Formula & Space group & System & Theory & Remark & Result \\
\hline
interstitial O near the Al$_2$O$_3$/Al$_{0.25}$Ga$_{0.75}$N(0001) interface & - & 0.5 Å into the Al0.25Ga0.75N from interface 1, the Ga face, (0001), of Al0.25Ga0.75N against Al2O3, bonded to 1 Al + 3 Ga at charge +2, bonded to 1 Al + 2 Ga at charge -2 & r²SCAN & one site in one model; shallow levels aren't counted; includes a wider rearrangement of the stack; the defect moves or rebonds away from this site; its depth differs with its charge & charge state with minimum formation energy at the Al$_{0.25}$Ga$_{0.75}$N VBM 2 e; most stable defect charge when the Fermi energy is at the bottom of the Al$_{0.25}$Ga$_{0.75}$N conduction band -2 e \\
Nb at the Σ3 (111)[1-10] symmetric tilt grain boundary in fcc Cu & - & substituting for Cu 2.1 Å from the boundary plane, one solute atom per 0.66 nm² & r²SCAN & this method missed its lab check & segregation energy relative to a substitutional site in bulk Cu (negative = favorable segregation) -0.02 eV \\
β-Si3N4(0001) with 6.0 NH2 and 6.0 NH per nm² & - & band of the wag of CH2 bonded to C and Ru (the higher in wavenumber of 2 such; one mode per cell) at the reacting site after the step Ru(dmbd)(CO)3 → Ru(dmbd)(CO)2* + CO (dmbd = 2,3-dimethylbutadiene), 1.5 nm² cell & GGA-PBEsol & not checked against measurements; the product may have lower forms & infrared intensity per cell for polarization perpendicular to the surface 0.0 km/mol \\
rutile SnO$_2$ & - & Co$_{Sn}$ defect, total magnetic moment 2 μB for q = +1 and 1 μB for q = 0 & DD-r2SCAN & the spin is unsure & mass-weighted displacement ΔQ between charge states +1 and 0 1.29 amu^½ Å; maximum ionic displacement between the +1 and 0 charge states 0.04 Å \\
CaAg$_2$ & Imma & - & PBEsol + Boltzmann transport & the same calculation in r2SCAN missed its lab check & EMFP at 295 K, ∥ a (ρλ product / phonon-limited resistivity) 21.9 nm; phonon-limited electron mean free path at 295 K along the b axis, calculated as ρλ divided by the phonon-limited resistivity 18.7 nm; λ$_c$ at 295 K, electron mean free path from (ρλ)_c/ρ$_{ph}$,c 20.3 nm; λ$_e$ along a (current-weighted, T = 295 K) 22.8 nm; current-weighted electron mean free path along the b axis at 295 K 20.3 nm; electron mean free path along [001], weighted by contribution to the current, at 295 K 20.9 nm \\
gallium zinc oxide (amorphous, 2 Ga per 1 Zn) & - & Zn atom (bonded to 5 O; to 6 O without the defect; 3.42 Å from the defect) at an O vacancy (charge 0; the missing O was bonded to 3 Ga; nearest metals Ga at 1.5 Å, Ga at 1.9 Å, Ga at 2.2 Å, Ga at 3.1 Å and Zn at 3.4 Å) & HSE06 on r2SCAN geometries & such values missed their lab check; a learned potential made the glass; includes a lasting rearrangement of the glass & ⁶⁷Zn C_Q 17.4 MHz \\
baddeleyite (ZrO$_2$) & - & Ni$_{Zr}$ defect, total magnetic moment 1 μB for q = +1 and 2 μB for q = 0 & HSE & the same atoms are lower as another defect & mass-weighted displacement ΔQ between charge states +1 and 0 2.02 amu^½ Å; maximum ionic displacement between the +1 and 0 charge states 0.28 Å \\
GaAs & - & As$_{Ga}$–Si$_{Ga}$, charge +1, Cs symmetry, local vibrational mode: the highest of 3, mainly a stretch of As-Si & r²SCAN & the cell may be too small & ²⁸Si→³⁰Si isotope shift of the harmonic frequency for the defect's Si atom -10.4 cm^-1 \\
a-InGaZnO (In:Ga:Zn = 1:2:1) & - & In atom (neighbours O at 2.04, 2.05, 2.24, 2.28 and 2.56 Å; H at 1.97 Å; nearest metal Zn at 3.03 Å; 1.97 Å from the defect) at an O vacancy holding one H (charge 0; as H on metal; the missing O was bonded to 1 In, 2 Ga and 1 Zn; nearest metals Ga at 1.8 Å, In at 1.9 Å, Zn at 2.6 Å, Ga at 2.6 Å and In at 3.6 Å) & HSE06 on r2SCAN geometries & not checked against measurements; a learned potential made the glass; this method's Ga and In couplings were 30 to 70% too small in two measured radicals; the isotropic part lacks core polarization; this form is never the stable one in HSE06 & A$_{iso}$(¹¹⁵In) 74.6 MHz; ¹¹⁵In HFCC (smallest-magnitude principal component) 61.9 MHz; principal ¹¹⁵In hyperfine coupling constant of intermediate magnitude 64.1 MHz; ¹¹⁵In A-tensor principal value (largest by absolute value) 97.8 MHz \\
indium gallium oxide (amorphous, 3 In per 1 Ga) & - & Ga atom (neighbours O at 1.84, 1.87, 1.91, 2.01 and 2.10 Å; nearest metal In at 3.04 Å; 2.38 Å from the defect) at an O vacancy (charge +2; the missing O was bonded to 3 In and 1 Ga; nearest metals In at 2.1 Å, Ga at 2.4 Å, In at 2.5 Å, In at 2.7 Å and Ga at 3.3 Å) & LAK ΔSCF on r2SCAN geometries & not checked against measurements; a learned potential made the glass; without the cell's charged background, about 0.2 eV higher per unit of positive charge & Ga 2p XPS binding energy shift vs. the mean over Ga atoms in the defect-free film 0.16 eV \\
Ge(001) 2×1 surface without co-adsorbates & - & reaction SiH2CH3* → SiH(CH3)* + H* (decomposition of an adsorbed fragment; the group's H moves to a surface Ge atom that is two bonds from its site, and its Si atom bonds to a surface Ge atom that is two bonds from its site) at the two atoms of one dimer (Ge-SiH2CH3 and Ge-H), 2.56 nm² slab cell & transition-state theory on r2SCAN+rVV10 & this method missed its lab check on barriers; may be too high, as neighbouring dimers tilt alike at a saddle & log10(k/s⁻¹) at 300 °C 4.5; log10(k/s⁻¹) at 400 °C 5.6; log10(k/s⁻¹) at 500 °C 6.5 \\
4H-SiC & - & Be$_{C}$ defect, 4H polytype, charge -1, spin 1/2, on the quasi-cubic site of C, about Cs symmetry, nucleus: Si with 3 C at 1.88 to 1.92 Å and 1 Be at 2.02 Å, 2.02 Å from the atom with the most spin, mean of 2 alike & PBEsol on HSE06 geometries & - & Voronoi spin population of the atom 0.142 electrons \\
InAlP2 (P-4m2) with Cd on 3.12% of the Al sites (3.4×10²⁰ cm⁻³) & - & ordered alloy, periodic array of neutral dopants, at the undoped r2SCAN lattice, no spin-orbit coupling & LAK on r2SCAN geometries & the same calculation in HSE06 missed its lab check & computed shift in bandgap energy from the undoped to the doped crystal (host-like band edges) -0.037 eV \\
Mg at the hcp Ru Σ7(0001) twist boundary & - & Ru-site substitution, solute areal density 0.75 nm⁻² & r2SCAN + Landauer transport & this method missed its lab check on pure metals' clean boundaries; may not be converged & solute-induced increase in specific grain boundary resistance 0.054 fΩ m²; ASR (area-specific resistance) 0.681 fΩ m²; average probability of electron reflection 53.4 %; area-normalised Landauer conductance, G/A 0.7849 ×10¹⁵ S/m² \\
SiO$_2$(101) (α-cristobalite, single SiOH: 4.9 nm⁻²) & - & O atom (in a molecule with no bond to the surface; bonded to C; one of 2 alike) of intact adsorbed RuCpEt(CO)2, coverage 0.61 × 10¹⁴ cm⁻² & r2SCAN on r2SCAN+rVV10 geometries & - & net Bader charge of the oxygen atom in the ground state -1.16 e; Bader charge on O in the core-hole state, including the charge of the hole -0.68 e; adsorbate's uptake of Bader electrons in response to core ionisation (overstates the charge transfer) 0.05; spread of initial-state O 1s binding-energy shifts over like sites (maximum minus minimum) 0.14 eV \\
In–O cleavage reaction In(OH)$_2$(H$_2$O)–OSi(OH)$_3$ + HF + H$_3$O⁺ in water (indium silicate cluster model) & - & extra explicit H2O: 3, etchant: 1 mol/L, preassociated, pathway: metal binds incoming ligand first & r2SCAN-D4/SMD//B3LYP-D4 & this method missed its lab check; the metal has fewer neighbors than in many solids, so may react far more easily than its film; the metal may hold too few waters; ωB97M-V's barriers on metals are below measured ones; forms with a further bridge, which can be much lower, were left out & Gibbs free energy of activation ΔG‡ at 25 °C for the greatest climb from the reactants or any previously reached minimum 41.4 kJ mol⁻¹; lg(k/s⁻¹) per bond from Eyring theory at 25 °C and c(preassociated etchant) = 1 mol/L 5.5 \\
MgO & - & Ga$_{Mg}$–H$_{i}$, charge -1, spin 1/2, about C3v symmetry, nucleus: Mg with 6 O at 1.94 to 2.13 Å, 4.21 Å from the atom with the most spin, mean of 3 alike & PBEsol on HSE06 geometries & this charge is never the stable one & ²⁵Mg quadrupolar coupling constant C$_Q$ -9.06 MHz; Voronoi spin population of the atom 0.003 electrons \\
indium gallium oxide (amorphous, 1 In per 5 Ga) & - & Ga atom (bonded to 4 O; to 5 O without the defect; 2.17 Å from the defect) at an O vacancy (charge 0; the missing O was bonded to 3 Ga; nearest metals Ga at 1.7 Å, Ga at 2.2 Å, Ga at 2.2 Å, Ga at 3.4 Å and Ga at 3.5 Å) & r²SCAN & not checked against measurements; a learned potential made the glass; includes a lasting rearrangement of the glass; with the core hole its sign may differ & initial-state Ga 1s core-level shift (CLS) from the mean Ga binding energy in the defect-free film 0.24 eV; initial-state Ga 1s core-level shift (CLS) from the same atom's binding energy in the pristine structure 0.38 eV \\
BSG oxide with a 4:15 B-to-Si atomic ratio (simulation cell Si$_{30}$B$_8$O$_{72}$) & - & one He atom, at one cell's bottleneck, in a ring of 6 Si, 2 B and 8 O atoms, centred 2.07 Å from the nearest atom of the undisturbed glass, closest contact He to O 2.26 Å & rev-vdW-DF2 on r2SCAN+rVV10 geometries & not checked against measurements; the glass is a bond-switching model & permeation activation energy E$_P$ (maximum along the most favorable pathway through the glass, measured from the free gas) 0.30 eV; E$_a$ for diffusion (highest transition state on the easiest route through the glass vs. the most stable site) 0.36 eV \\
a shorted capacitor of wurtzite Al0.67Sc0.33N (0001) on W(110) and under Al(111) & - & 8 cation planes thick, ordered alloy with zigzag chains of the rarer cation, bcc W and fcc Al strained to fit the film, abrupt single-domain model, polarized toward the top interface & r2SCAN+rVV10 & not checked against measurements & fraction of the bulk out-of-plane polarization retained at the center of the film 101 % \\
Zr substituting for Ta in amorphous Ta$_{39}$Al$_{14}$N$_{47}$ & - & mean value over the sites sampled & r²SCAN & not checked against measurements; a learned potential made the glass & substitution energy with bulk Zr and bulk Ta as reference states -0.99 eV \\
indium zinc oxide (amorphous, 1 In per 3 Zn) & - & O atom (neighbours Zn at 1.90 Å (which has 4 O), Zn at 1.94 Å (4 O), Zn at 1.98 Å (4 O), Zn at 2.25 Å (5 O); 2.56 Å from the defect) at interstitial H (charge -1; as H on metal; nearest metals In at 1.8 Å, Zn at 2.5 Å, Zn at 2.6 Å, Zn at 2.7 Å and Zn at 3.2 Å) & LAK on r2SCAN geometries & such values missed their lab check; a learned potential made the glass; usually not the lowest form at this charge & ¹⁷O quadrupole coupling constant (C_Q) 2.49 MHz; η$_Q$ 0.77 \\
ZnSe & - & C$_{Zn}$ defect, charge state 0, 1×10²⁰ defects per cm³ & HSE06 (partly with r2SCAN force constants) + T-matrix and Boltzmann transport & the same calculation in r2SCAN missed its lab check; from a small supercell, whose images affect the defect strongly & κ$_L$ (300 K, defect mass perturbation only) 15.7 W m-1 K-1; lattice thermal conductivity at 300 K with defect scattering from force-constant changes only 9.02 W m-1 K-1 \\
substitutional fluorine impurity (F_O) in an amorphous oxide of In and Zn in the atomic ratio 1:2 & - & mean across sites & HISS + transition-state theory with r2SCAN prefactors & a learned potential made the glass; not checked against measurements; a lower hop is often missed; one hop doesn't show how mobile it is & log10 Γ for the lowest-barrier hop of F to another site, Γ in s⁻¹, q = +1, 100 °C -3.8; log10 Γ for the lowest-barrier hop of F to another site, Γ in s⁻¹, q = +1, 250 °C 1.1; log10 Γ for the lowest-barrier hop of F to another site, Γ in s⁻¹, q = +1, 400 °C 3.8 \\